crystal; symmetry; theory; result
Ba2Pt2Pd2P3; I-4m2, no. 119; TASK; D(E) averaged from about 0.2 eV below to about 0.2 eV above EF 0.355 states/eV per atom
Au3Zn; Immm, no. 71; r2SCAN; "D(E) averaged from about 0.2 eV below to about 0.2 eV above EF 0.254 states/eV per atom; average Fermi velocity 11.41 10⁵ m/s"